[optB88-vdW//rev-vdW-DF2] the reaction SiO* → O* + Si* on Si-terminated tetragonal MoSi2(112) (remark: not checked against measurements; the surface itself rearranges): ΔE_rxn (species adsorbed separately) = 0.05 eV
[CCSD(T)//ωB97X-D3(BJ)] dissociative electron ionisation of an isolated TeHBr molecule into TeH⁺, atomic bromine and 2 outgoing electrons (remark: not checked against measurements): Eth (thermochemical, 0 K) = 10.98 eV
[r2SCAN] TaAs (space group I4₁md), unsupported Ø 1.24 nm nanowire with [100] axial orientation, made, 24 atoms/cell, cell formula Ta₁₂As₁₂, 300 K, I ∥ wire axis (remark: not checked against measurements; partly reconstructed from the ideal cut; magnetic here, unlike the bulk, perhaps spuriously; its moments gain little, and may vanish with more k-points; very sensitive to the Fermi level): conductance in the ballistic limit = 1.62 G₀, ballistic conductance per unit area = 0.104 ×10¹⁵ S/m², area-normalized ballistic conductance relative to bulk = 2.54, σ/σ_bulk (same constant τ) = 0.718, proportion of the ballistic conductance G_bal in the spin channel with the higher transmission = 53 %
[rev-vdW-DF2] dissociation of adsorbed Si₂ into 2 adsorbed Si atoms on Ru(0001): Si–Si separation in the transition state of the bond undergoing scission = 3.73 Å, imaginary frequency of the transition state (magnitude, rigid slab) = 75 cm⁻¹, net QTAIM charge on the adsorbate in the transition state = 0.93 e, ZPE correction to the forward barrier = 0.00 eV
[PBEsol on r2SCAN geometries] NiSi (space group Pnma), Ge on Si's site, rich limits set by the pure elements or spontaneous vacancies, ignoring other compounds (remark: not checked against measurements): dissolution energy of Ge from bulk Ge (Ni-rich) = -0.65 eV, dissolution energy of Ge from bulk Ge (Si-rich) = 0.53 eV
[B2GP-PLYP-D3(BJ)//ωB97X-D3(BJ)] Cl⁻ formation from gaseous WOCl₄(OH₂) by electron-induced ion-pair dissociation, leaving WOCl₃(OH₂)⁺ (remark: not checked against measurements): Eth (thermochemical, 0 K) = 7.01 eV
[r2SCAN] amorphous phase of In-Ga-Zn-O with 2:1:1 cation stoichiometry, In atom (bonded to 5 O; to 6 O without the defect; 2.43 Å from the defect) at an O vacancy (charge +2; the missing O was bonded to 2 In, 1 Ga and 1 Zn; nearest metals Zn at 2.2 Å, Ga at 2.4 Å, In at 2.4 Å, In at 2.6 Å and Zn at 3.5 Å) (remark: not checked against measurements; a learned potential made the glass; without the cell's charged background, about 0.2 eV higher per unit of positive charge; with the core hole its sign may differ): initial-state In 1s core-level shift (CLS) from the mean In binding energy in the defect-free film = 0.09 eV, initial-state contribution to the In 1s binding energy shift, referenced to the same atom with no defect present = 0.37 eV
[r2SCAN] β-Si3N4 (space group P63/m), B on Si's site next to interstitial H, charge 0, C1 symmetry, local vibrational mode: the 3rd highest of 4, mainly a stretch of N-B (remark: may lie within the host's longitudinal optical band): harmonic wavenumber = 1157 cm⁻¹, mode wavenumber in the harmonic approximation (defect B as B-10 rather than B-11) = 1180 cm⁻¹, harmonic LVM frequency for ¹⁵N instead of ¹⁴N at one nitrogen located 1.47 Å from the defect boron = 1149 cm⁻¹
[PBE0-D3(BJ)//ωB97X-D3(BJ)] dissociative attachment process e + OsF₅ → F⁻ + OsF₄ in the gas phase (remark: not checked against measurements; a ground state's spin is unsure): Eth (thermochemical, 0 K) = -0.11 eV
[r2SCAN] bixbyite In₂O₃ (space group Ia3̄), vanadium at the In position, 6-coordinate In site, mean In–O bond length 2.19 Å, spin-only moments 0 μB (charge +2) and 1 μB (charge +1) (remark: the host also self-traps holes; from an extrapolated curve; such barriers missed their lab check, and real ones can be far lower): non-radiative hole-capture barrier by Marcus theory, starting from charge state +1 = 0.06 eV
[binary-encounter-Bethe (BEB) theory on Hartree-Fock orbitals with an ωB97M-V threshold] gaseous iPrCpH, name: 1-isopropylcyclopentadiene (remark: not checked against measurements): total electron impact ionisation cross-section at 8 eV = 0.00300 Å², total electron impact ionisation cross-section at 10 eV = 0.480 Å², total electron impact ionisation cross-section at 12 eV = 1.03 Å², total electron impact ionisation cross-section at 15 eV = 2.58 Å², total electron impact ionisation cross-section at 20 eV = 6.51 Å², total electron impact ionisation cross-section at 30 eV = 12.6 Å²
[r2SCAN-D4//PBE0-D3(BJ)] gas-phase reaction In(NEt2)3 → In(NHEt)(NEt2)2 + C2H4 (remark: not checked against measurements): reaction enthalpy ΔHr at T = 298 K = 81.7 kJ/mol